DFT results

Within Boltzmann transport with scattering in proportion to the density of states (r²SCAN's bands fitted to HSE06's, with spin-orbit coupling), rock-salt CdS (space group Fm-3m) (temperature: 600, bands: hse06, doping: 21) is found to have a Seebeck coefficient with 10²¹ holes per cm³ at 600 K, with scattering in proportion to the density of states of 203 μV/K.